First-principles data

Formula & Symmetry & Method & Curie temperature T$_C$ [K] & Mean-field transition temperature T$_{MF}$ [K] & Curie–Weiss temperature [K] & Bandwidth of the spin-wave dispersion [meV] & Spin-wave stiffness coefficient [meV Å²] & A$_{ex}$ [pJ/m] \\
\hline
ZnMnCr$_4$Se$_8$ & No. 216 & DFT (r2SCAN) & 157 & 259 & 230 & 69 & 49 & 1.1 \\